Computed values

crystal & system & theory & remark & 0 K thermochemical threshold energy [eV] \\
\hline
gas-phase ion-pair formation e⁻ + Mo(dmae) → Mo⁻ + dmae⁺ (rearranged) + e⁻ & dmae: 2-dimethylaminoethoxo & CCSD(T)//ωB97X-D3(BJ) & not checked against measurements & 7.50 \\
the gas-phase dissociative ionization e⁻ + CH2FCH2 → CH2F⁺ + CH2 + 2 e⁻ & parent molecule: 2-fluoroethyl radical & PBE0-D3(BJ)//ωB97X-D3(BJ) & not checked against measurements & 13.41 \\
gas-phase ion-pair formation e⁻ + Ru(CO)(CNMe) → Ru(CNMe)⁻ + CO⁺ + e⁻ & CNMe: methyl isocyanide & PBE0-D3(BJ)//ωB97X-D3(BJ) & not checked against measurements; a ground state's spin is unsure & 15.24 \\
gas-phase dissociative electron attachment e⁻ + AlMe3(OH2) → AlMe2(OH2)⁻ (as loosely held pieces) + CH3 & - & ωB97M-V//ωB97X-D3(BJ) & not checked against measurements & 2.92 \\
gas-phase dissociative ionization e⁻ + SnMe2(NH2) → SnMe2 + NH2⁺ + 2 e⁻ & - & r2SCAN-D4//ωB97X-D3(BJ) & not checked against measurements & 13.22 \\
dissociative electron attachment to gas-phase SiF$_3$I yielding SiF$_3$⁻ + I & - & B2GP-PLYP-D3(BJ)//ωB97X-D3(BJ) & not checked against measurements & 1.03 \\
the gas-phase dissociative ionization e⁻ + RuFCl2 → RuCl2⁺ + F + 2 e⁻ & - & B2GP-PLYP-D3(BJ)//ωB97X-D3(BJ) & not checked against measurements; an electronic state is unsure & 12.88 \\
gas-phase dissociative electron attachment e⁻ + LaMe2(OH) → LaMe2 + OH⁻ & - & r2SCAN-D4//ωB97X-D3(BJ) & not checked against measurements & 3.51 \\
gas-phase dissociative ionization e⁻ + InBr3(OMe2) → InBr3 + Me2O⁺ + 2 e⁻ & - & PBE0-D3(BJ)//ωB97X-D3(BJ) & not checked against measurements & 10.48 \\
the gas-phase dissociative ionization e⁻ + RhCp(C2H4) → Rh(C2H4)⁺ + Cp + 2 e⁻ & - & r2SCAN-D4//ωB97X-D3(BJ) & not checked against measurements & 10.44 \\
dissociative electron ionisation of an isolated RuOF$_3$ molecule giving neutral RuOF$_2$, F⁺ and 2 outgoing electrons & - & CCSD(T)//ωB97X-D3(BJ) & not checked against measurements; some of this molecule's thresholds have a large triples correction & 20.21 \\
dissociative ionization of gaseous BCl$_2$(OH) by electron impact to give BCl$_2$ + OH⁺ + 2 e⁻ & - & ωB97M-V//ωB97X-D3(BJ) & not checked against measurements & 19.34 \\
gas-phase dissociative electron attachment e⁻ + PHEt → PH⁻ + C2H5 & - & B2GP-PLYP-D3(BJ)//ωB97X-D3(BJ) & not checked against measurements & 1.79 \\
the gas-phase dissociative ionization e⁻ + IrCp(CO)(PMe3) → IrCp(PMe3)⁺ + CO + 2 e⁻ & - & B2GP-PLYP-D3(BJ)//ωB97X-D3(BJ) & not checked against measurements & 9.21 \\
electron-impact fragmentation of NbOF$_2$ gas into the cation NbF$_2$⁺ and the atomic anion O⁻ & - & CCSD(T)//ωB97X-D3(BJ) & not checked against measurements; some of this molecule's thresholds have a large triples correction & 14.10 \\
the gas-phase dissociative ionization e⁻ + Rh(EtCp)(C2H4) → Rh(EtCp)⁺ + C2H4 + 2 e⁻ & - & r2SCAN-D4//ωB97X-D3(BJ) & not checked against measurements & 8.33 \\
the gas-phase ion-pair formation e⁻ + HfMe(NMe2)2 → Hf(NMe2)2⁺ + CH3⁻ + e⁻ & - & ωB97M-V//ωB97X-D3(BJ) & not checked against measurements & 8.74 \\
the gas-phase dissociative electron attachment e⁻ + NbO2 → NbO + O⁻ & - & ωB97M-V//ωB97X-D3(BJ) & not checked against measurements; unsure, as CCSD(T) disagrees & 4.90 \\
the gas-phase dissociative electron attachment e⁻ + RuCl2(NH2) → RuCl(NH2) + Cl⁻ & - & PBE0-D3(BJ)//ωB97X-D3(BJ) & not checked against measurements & -0.40 \\
the gas-phase dissociative ionization e⁻ + EtNH2 → CH3CHNH2 + H⁺ + 2 e⁻ & parent molecule: ethylamine & CCSD(T)//ωB97X-D3(BJ) & - & 17.49 \\
gas-phase dissociative electron attachment e⁻ + allyl → C2H3 + CH2⁻ & parent molecule: allyl radical & PBE0-D3(BJ)//ωB97X-D3(BJ) & not checked against measurements & 4.79 \\
electron-impact dissociative attachment of MoH$_2$Cl$_4$ gas forming MoHCl$_4$ and H⁻ & - & ωB97M-V//ωB97X-D3(BJ) & not checked against measurements; the neutral has a lower form & 0.65 \\
gas-phase dissociative ionization e⁻ + n-C6H14 → nPr⁺ (rearranged) + nPr + 2 e⁻ & parent molecule: hexane & ωB97M-V//ωB97X-D3(BJ) & - & 10.81 \\
electron-impact fragmentation of CHF$_2$CF$_2$ gas into the cation CHF$_2$CF⁺ and the atomic anion F⁻ & parent molecule: 1,1,2,2-tetrafluoroethyl radical & PBE0-D3(BJ)//ωB97X-D3(BJ) & not checked against measurements & 11.58 \\
electron-impact fragmentation of GaH$_2$I gas into the cation GaH$_2$⁺ and the atomic anion I⁻ & - & ωB97M-V//ωB97X-D3(BJ) & not checked against measurements & 7.23 \\
gas-phase dissociative ionization e⁻ + Sb(OEt)3 → Sb(OEt)2⁺ + OEt + 2 e⁻ & - & PBE0-D3(BJ)//ωB97X-D3(BJ) & not checked against measurements; a structure keeps a stray imaginary mode & 9.84 \\
gas-phase dissociative ionization e⁻ + Mo(NtBu)(NMe2) → Mo(NtBu) + NMe2⁺ + 2 e⁻ & - & PBE0-D3(BJ)//ωB97X-D3(BJ) & not checked against measurements; a ground state's spin is unsure; the ion is taken intact, though it has a lower isomer & 12.39 \\
the gas-phase dissociative ionization e⁻ + InMe(OMe)2 → In(OMe)2⁺ + CH3 + 2 e⁻ & - & PBE0-D3(BJ)//ωB97X-D3(BJ) & not checked against measurements & 9.93 \\
gas-phase ion-pair formation e⁻ + MoO2MeCl → Mo(O)MeCl⁺ + O⁻ + e⁻ & - & CCSD(T)//ωB97X-D3(BJ) & not checked against measurements; some of this molecule's thresholds have a large triples correction & 13.53 \\
gas-phase dissociative ionization e⁻ + SiEt(NMe2) → Si(NMe2)⁺ + C2H5 + 2 e⁻ & - & ωB97M-V//ωB97X-D3(BJ) & not checked against measurements & 9.17 \\
electron-impact fragmentation of PtBr$_2$(CO) gas into the cation PtBr(CO)⁺ and the atomic anion Br⁻ & - & CCSD(T)//ωB97X-D3(BJ) & not checked against measurements & 8.43 \\
dissociative electron ionisation of an isolated CH$_3$CF$_2$ molecule giving neutral CH$_3$CF, F⁺ and 2 outgoing electrons & parent molecule: 1,1-difluoroethyl radical & PBE0-D3(BJ)//ωB97X-D3(BJ) & not checked against measurements & 22.29 \\